First-principles data

At the BEEF-vdW level, Zr_Bi^0 in Hf3Zr3AlBi2 (P-62m) (vs. pure elements, 27 atoms/cell) shows a formation energy of 2.6 eV. According to PBEsol+D3(BJ), a neutral N interstitial in NaBa4B3N6 (Im-3m) (28-atom cell, from the pure elements) (remark: doubtful: it includes the strain energy of another functional's geometry) has a formation energy of 1.9 eV. According to optPBE-vdW, Cr_Li^0 in a sheet of LiCrBr4 (vs. pure elements, 36 atoms/cell) (remark: doubtful: it includes the strain energy of another functional's geometry) has a formation energy of 2.2 eV. According to PBEsol, a neutral In vacancy in PdAuAgIn (P42/mmc) (32-atom cell, from the pure elements) has a formation energy of 1.6 eV. According to LDA, Va_Ga^0 (next to 1 N) in Ga2AlN2P (P3m1) (vs. pure elements, 24 atoms/cell) (remark: doubtful: it includes the strain energy of another functional's geometry) has a formation energy of 1.3 eV. According to PET-MAD-S 1.6 (machine-learned potential), Mo_Se^0 (site 3 of 6) in TaWMoSe6 (Cm) (vs. pure elements, 27 atoms/cell) (remark: doubtful: it includes the strain energy of another functional's geometry) has a formation energy of 4.7 eV. At the r²SCAN+SOC level, a neutral Si vacancy (site 2 of 4) in Si2CGe (Pmc21) (32-atom cell, from the pure elements) (remark: doubtful: it includes the strain energy of another functional's geometry) shows a formation energy of 1.8 eV. At the MACE-MPA-0 (machine-learned potential) level, a neutral Pt-on-Fe antisite in Fe2CoPt9 (P4/mmm) (48-atom cell, from the pure elements) (remark: not the ground state) shows a formation energy of 0.7 eV. According to PBEsol, Mg_Sr^0 in SrMg5 (P6/mmm) (72-atom simulation cell, Mg-rich chemical potentials) has a formation energy of 0.9 eV. At the PBEsol level, S_i^0 in Hg2Zn4S3Se3 (P1) (vs. pure elements, 24 atoms/cell) shows a formation energy of 1.5 eV. At the GAM level, Va_As^0 in Ca2AsH (Cmcm) (vs. pure elements, 32 atoms/cell) (remark: doubtful: it includes the strain energy of another functional's geometry) shows a formation energy of 2.8 eV. At the r²SCAN+rVV10 level, Va_Pt^0 (next to 4 Mg and 8 Pt) in MgPt6Sn (P4/mmm) (vs. pure elements, 32 atoms/cell) shows a formation energy of 2.2 eV. At the PBEsol+SOC level, Va_Si^0 (next to 2 Ge and 2 Sn) in Sn2SiGe3 (P1) (vs. pure elements, 24 atoms/cell) (remark: doubtful: it includes the strain energy of another functional's geometry) shows a formation energy of 1.3 eV. At the HSE06 level, Va_Zn^0 (next to 4 Se) in Zn4Se3Te (Amm2) (vs. pure elements, 32 atoms/cell) (remark: doubtful: it includes the strain energy of another functional's geometry) shows a formation energy of 4.0 eV. According to r²SCAN+SOC, a neutral Pt-on-Bi antisite (site 1 of 2) in Sr8PtBi5 (I-4) (28-atom cell, from the pure elements) (remark: doubtful: it includes the strain energy of another functional's geometry) has a formation energy of 1.1 eV. According to r²SCAN+SOC, Si_C^0 (site 2 of 4) in Ti3Ta4SiC4 (P3m1) (vs. pure elements, 48 atoms/cell) (remark: doubtful: it includes the strain energy of another functional's geometry) has a formation energy of 4.2 eV. At the LDA level, Va_Cu^0 in Pd5CuSn2 (Pbam) (vs. pure elements, 32 atoms/cell) (remark: doubtful: it includes the strain energy of another functional's geometry) shows a formation energy of 0.9 eV. At the r2SCAN level, a neutral N interstitial in CaCu7O12 (Im-3) (40-atom cell, from the pure elements) shows a formation energy of 2.2 eV. According to PBEsol, Va_Te^0 (next to 3 Be and 1 Zn) in Be3HgZn2Te6 (P3m1) (vs. pure elements, 36 atoms/cell) has a formation energy of 3.7 eV. At the PET-MAD-S 1.6 (machine-learned potential) level, Th_In^0 in Th2Pd2In (P4/mbm) (vs. pure elements, 30 atoms/cell) shows a formation energy of 1.5 eV. At the SCAN level, Cd_Sn^0 in PbCdSnS3 (P3m1) (vs. pure elements, 24 atoms/cell) (remark: doubtful: it includes the strain energy of another functional's geometry) shows a formation energy of -0.5 eV. According to HSE06, Pt_Al^0 (site 4 of 4) in TiWPt2Al4 (Pmm2) (vs. pure elements, 32 atoms/cell) (remark: doubtful: it includes the strain energy of another functional's geometry) has a formation energy of 0.7 eV. According to PBEsol, Va_Nb^0 (site 2 of 4) in Nb7Mo (P4/mmm) (32-atom simulation cell, Nb-rich chemical potentials) has a formation energy of 3.0 eV. According to HSE06, N_i^0 in NbIrCo4 (F-43m) (vs. pure elements, 24 atoms/cell) (remark: doubtful: it includes the strain energy of another functional's geometry) has a formation energy of 0.4 eV.